DFT results

r2SCAN+rVV10 run on Ca2BiF (P21/c, #14) finished: net spin moment = 0.00 μB per atom
r2SCAN+rVV10 run on La2ThBi3 (I4/mmm) finished: D_calc = 8.92 g/cm³, atomization energy per atom = 4.89 eV per atom, DOS at the Fermi level = 0.39 per eV per atom
hybrid DFT (HSE06) run on tetragonal PbSnF4 finished: calculated E_g = 4.41 eV; vs experiment: PbSnF4 (fluorite, Fm-3m): band gap = 3.5 eV (quenched to room temperature)
DFT (PBEsol) run on CN on Ge(111) at +1.2% strain finished: ΔE of the grafting reaction = 0.280 eV per site
DFT (PBE) run on PtIn3(001) surface (P42/mnm, #136) finished: work function = 4.00 eV
DFT (r2SCAN) run on Cs2Pd3Hg5 (R-3m, #166) finished: net spin moment = 0.00 μB per atom
learned potential, on a structure that it relaxed and DFT didn't run on PrNiAs2(001) surface (P21/m, #11) finished: E_ads(C) (MLIP relaxation and energy) = 2.69 eV, E_ads(CH3) from MLIP relaxation = 0.47 eV, ΔE_ads(C) − ΔE_ads(CH3) (MLIP energies, MLIP-relaxed geometry) = 2.22 eV
DFT (PBE) run on HgInAsTe (R3m, #160) finished: net spin moment = 0.00 μB per atom
r2SCAN+rVV10 run on Na5CaDy3Cl16 (P2, #3) finished: cell volume per atom = 27.6 Å³ per atom
DFT (r2SCAN) run on NaBa2H5 (I4mm, #107) finished: calculated E_g = 1.92 eV
DFT (r2SCAN) run on ZrNi2Al5 (I4/mmm, #139) finished: cell volume per atom = 14.5 Å³ per atom
DFT (r2SCAN) run on LuNiIn (P-62m) finished: calculated E_g = 0.00 eV
r2SCAN+rVV10 run on RbBeAs(11-22) surface (P63/mmc, #194) finished: surface energy = 0.56 J/m^2
Our DFT code (PBEsol) run on Si: silicon with 2 Sn added and 3 Si removed, structure 5fcc56 finished: E − E_start = 0.14 eV
DFT (r2SCAN) run on ZrSBr (I-4m2, #119), NSP calculation finished: enthalpy of formation = -1.69 eV per atom
VASP (PBEsol with hybrid band edges) run on WS2 with Ta impurities at 10^20.2 cm⁻³, grown at 1100 °C under conditions corresponding to 0 on a scale from anion-poor (0) to anion-rich (1) (remark: in holes, at the solubility limit) finished: log10 doping limit (cm⁻³) = 20.57